| Crystal | System | Theory | Remark | Result |
|---|---|---|---|---|
| hydroxylated monoclinic-phase HfO2(-111) slab with 2.3 on-top OH, 2.3 bridging OH and 2.3 H2O per nm² | reaction O-H* + SiH2(NEt2)2 → O-SiH2(NEt2)* + HNEt2 (first ligand exchange), surface cell area 1.31 nm² | r2SCAN+rVV10 | not checked against measurements | energy of adsorption before reaction, with negative values for bound states -1.11 eV; reaction energy at the most stable site found, from separated reactants to separated products -1.29 eV |
| β-ZrF4(100) with one added ZrF4 unit | ligand transfer F* + AlCl(CH3)2 → Cl* + AlF(CH3)2, which hands Cl to the added Zr atom (originally bonded to 6 F), 1.54 nm² cell | ωB97M-V//r2SCAN+rVV10 | not checked against measurements | energy of adsorption before the reaction step (negative if bound) -1.59 eV; reaction energy from the separated reactants to the separated products 0.17 eV; E(adsorbed products) − E(separated reactants) -1.84 eV; reaction energy of the product desorption step 2.02 eV |
| ScF3(100) at its fivefold site | ligand transfer F* + In(CH3)3 → CH3* + InF(CH3)2, which hands CH3 to a top Sc atom (originally bonded to 5 F), surface unit cell of 1.62 nm² | HSE06-D3(BJ)//r2SCAN+rVV10 | not checked against measurements | energy of adsorption before the reaction step (negative if bound) -1.48 eV; overall reaction energy for the lowest-energy surface structure found, separated reactants to separated products 1.71 eV |
| clean GaAs(110) | reaction AlMe3 → AlMe2* + Me* (dissociative adsorption), surface cell area 1.35 nm² | HSE06-D3(BJ)//r2SCAN+rVV10 | not checked against measurements | energy of adsorption before reaction, with negative values for bound states -1.42 eV; reaction energy ΔE, separated reactants → product -1.56 eV; best-site reaction energy, separated reactants to product (best of the sites found) -1.65 eV |
| α-quartz SiO2(10-10) with 7.6 vicinal silanols per nm² | etch step (*O)2SiF2 + HF(g) → (*O)SiF3 + *OH (HF breaking the Si-O back bond, with a neighbouring group of the surface as the proton's relay; once the site has reacted with 1 HF), 1.31 nm² cell | rev-vdW-DF2//r2SCAN+rVV10 | not checked against measurements | energy change on adsorption of the intact reactant (negative if bound) -0.72 eV; ΔE (separated reactants → product) -0.44 eV; energy change on forming the product from the separated reactants at the most favourable site identified -0.56 eV |
| β-Si3N4(0001) at 6.0 Si-H/nm² plus 6.0 NH/nm² | etch step (*N)2(*NH)SiH + HCl(g) → (*N)2SiHCl···*NH2 (HCl adding across the Si-N back bond (to *NH)), 1.50 nm² supercell | rev-vdW-DF2//r2SCAN+rVV10 | not checked against measurements | energy change on adsorption of the intact reactant (negative if bound) -0.29 eV |
| bare Ge(001)-2×1 surface | reaction SnH4(g) → SnH3* + H* (dissociative adsorption; SnH3 goes to the Sn atom and H to the Ge atom) at the two atoms of one dimer (bare Ge and bare Sn), surface cell area 2.56 nm² | RPBE//r2SCAN+rVV10 | not checked against measurements | energy of adsorption before reaction, with negative values for bound states 0.03 eV; best-site reaction energy, separated reactants to product (best of the sites found) -0.93 eV |
| bare (0001) face of hexagonal-phase La2O3 | etch step SF4(g) → F (on 3 La) + SF3 (on 2 La and 1 O), with the surface's La-O formed (SF4 breaking its S-F bond), 1.20 nm² supercell | rev-vdW-DF2//r2SCAN+rVV10 | not checked against measurements; the adsorbed state is a chemically bound adduct; the path starts from an adduct | energy change on adsorption of the intact reactant (negative if bound) -1.35 eV |